First-principles data

## a-InGaZnO4, O atom (bonded to 1 In, 1 Ga and 2 Zn at 1.83 to 2.14 Å), defect-free, quenched sample 5
HSE06 on r²SCAN geometries results
remark: such values missed their lab check; a learned potential made the glass
C_Q (e²qQ/h) of ¹⁷O: -3.16 MHz